{"formula": "the gas-phase dissociative ionization e⁻ + NbO2Br → NbOBr + O⁺ + 2 e⁻", "xc": "r2SCAN-D4//ωB97X-D3(BJ)", "remark": "not checked against measurements", "thermochemical threshold energy at 0 K [eV]": 20.52}
{"formula": "gas-phase ion-pair formation e⁻ + IrCp(PH3) → IrCp⁻ + PH3⁺ + e⁻", "xc": "PBE0-D3(BJ)//ωB97X-D3(BJ)", "remark": "not checked against measurements", "thermochemical threshold energy at 0 K [eV]": 11.08}
{"formula": "gas-phase ion-pair formation e⁻ + SiH2(OMe)2 → SiH2(OMe)⁺ + OCH3⁻ + e⁻", "xc": "r2SCAN-D4//ωB97X-D3(BJ)", "remark": "not checked against measurements", "thermochemical threshold energy at 0 K [eV]": 10.46}
{"formula": "the gas-phase dissociative ionization e⁻ + SiBr2I2 → SiBr2I⁺ + I + 2 e⁻", "xc": "r2SCAN-D4//ωB97X-D3(BJ)", "remark": "not checked against measurements", "thermochemical threshold energy at 0 K [eV]": 10.32}
{"formula": "F⁺ fragment ion production via e⁻ + NiHF → NiH + F⁺ + 2e⁻ in the gas phase", "xc": "CCSD(T)//ωB97X-D3(BJ)", "remark": "not checked against measurements", "thermochemical threshold energy at 0 K [eV]": 21.71}
{"formula": "the gas-phase dissociative ionization e⁻ + InMe(NH2)2 → In(NH2)2 + CH3⁺ + 2 e⁻", "xc": "PBE0-D3(BJ)//ωB97X-D3(BJ)", "remark": "not checked against measurements", "thermochemical threshold energy at 0 K [eV]": 12.61}
{"formula": "gas-phase electron-impact dissociative ionization e + Se(CF3)2 → Se(CF3)⁺ + CF3 + 2e", "xc": "B2GP-PLYP-D3(BJ)//ωB97X-D3(BJ)", "remark": "not checked against measurements", "thermochemical threshold energy at 0 K [eV]": 12.51}
{"formula": "gas-phase dissociative electron attachment e⁻ + SiMe3(NHMe) → SiMe2(NHMe) + CH3⁻", "xc": "r2SCAN-D4//ωB97X-D3(BJ)", "remark": "not checked against measurements", "thermochemical threshold energy at 0 K [eV]": 3.67}
{"formula": "gas-phase dissociative electron attachment e⁻ + Se(OEt) → Se⁻ + OEt", "xc": "ωB97M-V//ωB97X-D3(BJ)", "remark": "not checked against measurements; a structure keeps a stray imaginary mode", "thermochemical threshold energy at 0 K [eV]": 0.35}
{"formula": "reaction NbH(g) + e⁻ → Nb⁺(g) + H⁻(g) + e⁻", "xc": "CCSD(T)//ωB97X-D3(BJ)", "remark": "not checked against measurements; an atom's spin-orbit lowering may be too small", "thermochemical threshold energy at 0 K [eV]": 8.73}
{"formula": "reaction PtBr2(CO)2(g) + e⁻ → PtBr2(CO)⁻(g) + CO(g)", "xc": "B2GP-PLYP-D3(BJ)//ωB97X-D3(BJ)", "remark": "not checked against measurements", "thermochemical threshold energy at 0 K [eV]": -1.38}
{"formula": "O⁺ fragment ion production via e⁻ + MoOBr → MoBr + O⁺ + 2e⁻ in the gas phase", "xc": "r2SCAN-D4//ωB97X-D3(BJ)", "remark": "not checked against measurements", "thermochemical threshold energy at 0 K [eV]": 19.93}
{"formula": "Cl-loss channel forming RhBr⁻ in DEA to gaseous RhClBr", "xc": "ωB97M-V//ωB97X-D3(BJ)", "remark": "not checked against measurements", "thermochemical threshold energy at 0 K [eV]": 1.39}
{"formula": "reaction Co(SiH3)(CO)(g) + e⁻ → Co(SiH3)⁻(g) + CO(g)", "xc": "r2SCAN-D4//ωB97X-D3(BJ)", "remark": "not checked against measurements; a ground state's spin is unsure", "thermochemical threshold energy at 0 K [eV]": 0.76}
{"formula": "O-loss channel forming MoClI⁻ in DEA to gaseous MoOClI", "xc": "PBE0-D3(BJ)//ωB97X-D3(BJ)", "remark": "not checked against measurements", "thermochemical threshold energy at 0 K [eV]": 3.77}
{"formula": "the gas-phase dissociative electron attachment e⁻ + PH2(tBu) → PH(tBu) + H⁻", "xc": "B2GP-PLYP-D3(BJ)//ωB97X-D3(BJ)", "remark": "not checked against measurements", "thermochemical threshold energy at 0 K [eV]": 2.85}
{"formula": "the gas-phase dissociative electron attachment e⁻ + Ir(C5Me5)(C2H4) → Ir(C2H4)⁻ + C5Me5", "xc": "r2SCAN-D4//ωB97X-D3(BJ)", "remark": "not checked against measurements; a ground state's spin is unsure", "thermochemical threshold energy at 0 K [eV]": 3.23}
{"formula": "the gas-phase dissociative electron attachment e⁻ + LaH(NHMe)2 → La(NHMe)2 + H⁻", "xc": "r2SCAN-D4//ωB97X-D3(BJ)", "remark": "not checked against measurements", "thermochemical threshold energy at 0 K [eV]": 2.15}
{"formula": "IrHF⁺ formation from gas-phase IrH2F (e⁻ + IrH2F → IrHF⁺ + H + 2e⁻)", "xc": "r2SCAN-D4//ωB97X-D3(BJ)", "remark": "not checked against measurements", "thermochemical threshold energy at 0 K [eV]": 12.53}
{"formula": "gas-phase dissociative electron attachment e⁻ + S(OMe)2 → S(OMe)⁻ + OCH3", "xc": "B2GP-PLYP-D3(BJ)//ωB97X-D3(BJ)", "remark": "not checked against measurements", "thermochemical threshold energy at 0 K [eV]": 1.07}
{"formula": "I⁺ fragment ion production via e⁻ + NbI3 → NbI2 + I⁺ + 2e⁻ in the gas phase", "xc": "CCSD(T)//ωB97X-D3(BJ)", "remark": "not checked against measurements; includes a large, rough spin-orbit shift", "thermochemical threshold energy at 0 K [eV]": 13.15}
{"formula": "electron-induced dipolar dissociation of gaseous ZnCl(NiPr2) into Cl⁻ and Zn(NiPr2)⁺", "xc": "ωB97M-V//ωB97X-D3(BJ)", "remark": "not checked against measurements; a ground state's spin is unsure", "thermochemical threshold energy at 0 K [eV]": 8.09}
{"formula": "NbF4(AsH3)⁺ formation from gas-phase NbF5(AsH3) (e⁻ + NbF5(AsH3) → NbF4(AsH3)⁺ + F + 2e⁻)", "xc": "B2GP-PLYP-D3(BJ)//ωB97X-D3(BJ)", "remark": "not checked against measurements", "thermochemical threshold energy at 0 K [eV]": 12.64}
{"formula": "dissociative attachment process e + GaH2F → F⁻ + GaH2 in the gas phase", "xc": "CCSD(T)//ωB97X-D3(BJ)", "remark": "not checked against measurements", "thermochemical threshold energy at 0 K [eV]": 2.40}
{"formula": "gas-phase dissociative ionization e⁻ + HfCp2(OH) → HfCp2 + OH⁺ + 2 e⁻", "xc": "r2SCAN-D4//ωB97X-D3(BJ)", "remark": "not checked against measurements; a ground state's spin is unsure", "thermochemical threshold energy at 0 K [eV]": 18.42}
{"formula": "the gas-phase dissociative electron attachment e⁻ + AsH2(NH2) → AsH2 + NH2⁻", "xc": "CCSD(T)//ωB97X-D3(BJ)", "remark": "not checked against measurements", "thermochemical threshold energy at 0 K [eV]": 1.96}
{"formula": "gas-phase dissociative ionization e⁻ + Si(iPr)F2 → SiF2 + iPr⁺ + 2 e⁻", "xc": "B2GP-PLYP-D3(BJ)//ωB97X-D3(BJ)", "remark": "not checked against measurements", "thermochemical threshold energy at 0 K [eV]": 8.82}
{"formula": "gas-phase dissociative electron attachment e⁻ + MgCl(OiPr) → MgCl⁻ + OiPr", "xc": "PBE0-D3(BJ)//ωB97X-D3(BJ)", "remark": "not checked against measurements", "thermochemical threshold energy at 0 K [eV]": 2.31}
{"formula": "dissociative attachment process e + RuClBr2 → Cl⁻ + RuBr2 in the gas phase", "xc": "r2SCAN-D4//ωB97X-D3(BJ)", "remark": "not checked against measurements", "thermochemical threshold energy at 0 K [eV]": -0.68}
{"formula": "dissociative electron attachment to gas-phase CrH yielding H⁻ and Cr", "xc": "CCSD(T)//ωB97X-D3(BJ)", "remark": "not checked against measurements", "thermochemical threshold energy at 0 K [eV]": 1.50}
{"formula": "gas-phase dissociative ionization e⁻ + BHEt → BH + C2H5⁺ + 2 e⁻", "xc": "CCSD(T)//ωB97X-D3(BJ)", "remark": "not checked against measurements", "thermochemical threshold energy at 0 K [eV]": 11.38}
{"formula": "gas-phase dissociative electron attachment e⁻ + AuMe(CO) → AuMe⁻ + CO", "xc": "CCSD(T)//ωB97X-D3(BJ)", "remark": "not checked against measurements", "thermochemical threshold energy at 0 K [eV]": 0.76}